Substitutional Ti in Si (charge -1, spin 1/2, about D2d symmetry, nucleus: Si with 4 Si at 2.34 to 2.36 Å, 3.87 Å from the atom with the most spin, mean of 4 alike) was studied in DD-PBE0 on HSE06 geometries (remark: sensitive to the k-mesh), where its local spin population from Voronoi analysis equals 0.001 electrons.
O on C's site next to a vacancy of Si in 4H-SiC (P63mc) (4H polytype, charge 0, spin 1, on the hexagonal site of C and the quasi-cubic site of Si, about Cs symmetry, nucleus: Si with 4 C at 1.82 to 1.90 Å, 1.82 Å from the atom with the most spin, mean of 2 alike, the higher in isotropic coupling's size of 2 such) was studied in PBEsol on HSE06 geometries, where its local spin population from Voronoi analysis equals 0.007 electrons.